crystal, system, method, remark, initial-state O 1s binding-energy shift (relative to its element's mean in the defect-free film) [eV], initial-state O 1s binding-energy shift (relative to the same atom without the defect) [eV]
a-InGaZnO4 obtained at a quenching rate of 270 K ps⁻¹, "O atom (neighbours Zn at 1.91 Å (which has 4 O), Zn at 1.95 Å (3 O), Zn at 2.05 Å (4 O), In at 2.23 Å (5 O); 2.68 Å from the defect) at an O vacancy (charge 0; the missing O was bonded to 2 In, 1 Ga and 1 Zn; nearest metals Ga at 1.6 Å, In at 1.9 Å, Zn at 2.0 Å, In at 2.3 Å and In at 3.6 Å)", DFT (r2SCAN), not checked against measurements; a learned potential made the glass; with the core hole its sign may differ, 0.60, 0.34